Computed values

compound & space group & functional & remark & result \\
\hline
Co2PtNi9 & P-3m1 & PET-OMat-S (machine-learned potential) & - & second-order elastic constant C44 78.50 GPa; Γ-point frequency of the computational cell's topmost phonon branch 289.6 cm^-1; Poisson's ratio (Voigt–Reuss–Hill average) 0.298; aggregate compressional wave velocity V_P 5.575 km/s; v_t (polycrystal) 2.989 km/s; θ_D from elastic constants 443.2 K \\
Hf4Zr3TiS16 & P-3m1 & MACE-MPA-0+D3(BJ) (machine-learned potential) & - & second-order elastic constant C44 7.56 GPa; Γ-point frequency of the computational cell's topmost phonon branch 333.5 cm^-1; ΔE_mix vs. P-3m1 HfZrS4 and P-3m1 HfTiS4 1.351 meV atom⁻¹ \\
BiSbSTe2 & R3m & PET-OMAD-S+D3(BJ) (machine-learned potential) & - & second-order elastic constant C44 34.52 GPa; Poisson's ratio (Voigt–Reuss–Hill average) 0.300 \\
ScGaO3 & R32 & SevenNet-l3i5 (machine-learned potential) & - & second-order elastic constant C44 66.61 GPa; Γ-point frequency of the computational cell's topmost phonon branch 630.2 cm^-1; Poisson's ratio (Voigt–Reuss–Hill average) 0.319; aggregate compressional wave velocity V_P 7.566 km/s; v_t (polycrystal) 3.898 km/s; θ_D from elastic constants 584.0 K \\
NbSiC2 & P63mc & SevenNet-0 (machine-learned potential) & doubtful: it relaxed to a cell whose proportions differ from the given one's by over 8% & second-order elastic constant C44 65.01 GPa \\
CdI2-type magnesium iodide & - & rev-vdW-DF2 & - & second-order elastic constant C44 5.95 GPa; Poisson's ratio (Voigt–Reuss–Hill average) 0.256 \\
CoPtNi & P3m1 & EAM (force field) & - & second-order elastic constant C44 53.81 GPa; Poisson's ratio (Voigt–Reuss–Hill average) 0.360 \\
L10 PdNi & - & MEAM (force field) & - & second-order elastic constant C44 92.09 GPa; Poisson's ratio (Voigt–Reuss–Hill average) 0.343; aggregate compressional wave velocity V_P 5.140 km/s; v_t (polycrystal) 2.515 km/s; θ_D from elastic constants 356.6 K \\
WZ aluminum arsenide & - & PBEsol & - & second-order elastic constant C44 30.80 GPa \\
Cd8SeS3Te4 & P3m1 & PET-MAD-S 1.6 (machine-learned potential) & - & second-order elastic constant C44 9.24 GPa; Γ-point frequency of the computational cell's topmost phonon branch 255.3 cm^-1; ΔE_mix vs. P3m1 Cd2STe and P3m1 Cd2SeTe 0.169 meV atom⁻¹; Poisson's ratio (Voigt–Reuss–Hill average) 0.374; aggregate compressional wave velocity V_P 3.377 km/s; v_t (polycrystal) 1.514 km/s \\
Hg5Se2Te3 & R3m & Stillinger-Weber (force field) & - & second-order elastic constant C44 14.22 GPa \\
Ga3PAsSb & P3m1 & PBEsol & doubtful & second-order elastic constant C44 34.11 GPa; Poisson's ratio (Voigt–Reuss–Hill average) 0.263; Vickers hardness H_V from an empirical formula 5.548 GPa; aggregate compressional wave velocity V_P 4.731 km/s; v_t (polycrystal) 2.683 km/s; θ_D from elastic constants 309.2 K \\